First-principles data

vdW-DF2 run on HfBaS3 (space group R-3, No. 148) (remark: doubtful: it includes the strain energy of another functional's geometry) finished: formation enthalpy = -2.11 eV per atom
RPA@r²SCAN run on AuPbBi (space group P3m1) (remark: doubtful: it includes the strain energy of another functional's geometry) finished: formation enthalpy = 0.04 eV per atom
rev-vdW-DF2 run on wurtzite CdSe (space group P63mc, No. 186) finished: formation enthalpy = -0.56 eV per atom; vs expt.: formation enthalpy -144.8 kJ/mol
r²SCAN run on Hf5C4O (space group Immm, No. 71) finished: formation enthalpy = -1.51 eV per atom
r²SCAN run on MgBi2O6 (space group P42/mnm) finished: formation enthalpy = -1.42 eV per atom
r²SCAN+rVV10 run on BaAu5 (space group P6/mmm) (remark: doubtful: it includes the strain energy of another functional's geometry) finished: formation enthalpy = -0.35 eV per atom
r²SCAN run on Li2NiPbO4 (space group P2/m) finished: formation enthalpy = -1.46 eV per atom
rev-vdW-DF2 run on Hf2PtSe6 (space group R-3) finished: formation enthalpy = -0.96 eV per atom
vdW-DF run on LiZrNiIn (space group P4/nmm) finished: formation enthalpy = -0.21 eV per atom
optB88-vdW run on HfNbVTe6 (space group P3m1) (remark: doubtful: it includes the strain energy of another functional's geometry) finished: formation enthalpy = -0.49 eV per atom
PBEsol run on SnMgPAs (space group I212121, No. 24) finished: formation enthalpy = -0.28 eV per atom
r²SCAN run on Y2TeS (space group R3m, No. 160) finished: formation enthalpy = -1.96 eV per atom
PET-OMat-S (machine-learned potential) run on Sr4GeTeSe4 (space group I4/m, No. 87) finished: formation enthalpy = -1.59 eV per atom
PBEsol run on Y2FeCo3 (space group R-3m) finished: formation enthalpy = -0.18 eV per atom
SevenNet-0 (machine-learned potential) run on RuZrSr2O6 (space group I4/m, No. 87) finished: formation enthalpy = -2.53 eV per atom
MACE-MPA-0 (machine-learned potential) run on BiRuBa2O6 (space group Fm-3m, No. 225) (remark: not the ground state) finished: formation enthalpy = -1.95 eV per atom
MACE-MPA-0 (machine-learned potential) run on Sn4SiC3 (space group P-6m2, No. 187) (remark: doubtful: it includes the strain energy of another functional's geometry) finished: formation enthalpy = 1.37 eV per atom
HSE06 run on IrCo6Ag5 (space group Cmmm) (remark: doubtful: it includes the strain energy of another functional's geometry) finished: formation enthalpy = 0.12 eV per atom
HSE06 run on Ga4AlBAs4Sb2 (space group Cm) (remark: doubtful: it includes the strain energy of another functional's geometry) finished: formation enthalpy = -0.27 eV per atom
MS-B86bl run on Ni2TiPdGe2 (space group P-6m2, No. 187) finished: formation enthalpy = -0.27 eV per atom
r²SCAN run on HgCu2GeSeTe3 (space group Cm, No. 8) (remark: doubtful: it includes the strain energy of another functional's geometry) finished: formation enthalpy = -0.18 eV per atom
PBEsol run on Zr4GaCdC2 (space group P-6m2) finished: formation enthalpy = -0.70 eV per atom
r²SCAN run on CdK2Cl2Br2 (space group I4/mmm, No. 139) finished: formation enthalpy = -1.77 eV per atom
HSE06 run on Cu3CaSi2 (space group P6/mmm, No. 191) (remark: doubtful: it includes the strain energy of another functional's geometry) finished: formation enthalpy = -0.17 eV per atom
rVV10 run on WCo3 (space group P-6m2) finished: formation enthalpy = 0.22 eV per atom
PBEsol run on Sn2PdAg5 (space group R3m, No. 160) finished: formation enthalpy = -0.11 eV per atom
PBEsol run on AuCo4Ta (space group F-43m, No. 216), moments aligned ferromagnetically finished: formation enthalpy = -0.13 eV per atom
HSE06 run on RuLiSrBaO6 (space group F-43m, No. 216) finished: formation enthalpy = -1.75 eV per atom
MACE-MPA-0 (machine-learned potential) run on Ba5YN6 (space group C2/m) finished: formation enthalpy = -0.21 eV per atom
PBEsol run on CoY3O (space group P4/mbm, No. 127) finished: formation enthalpy = -1.21 eV per atom
PBEsol run on SbGa3N2P2 (space group P3m1, No. 156) finished: formation enthalpy = -0.04 eV per atom
SevenNet-l3i5+D3(BJ) (machine-learned potential) run on LuLaMgO4 (space group Aem2, No. 39) finished: formation enthalpy = -3.28 eV per atom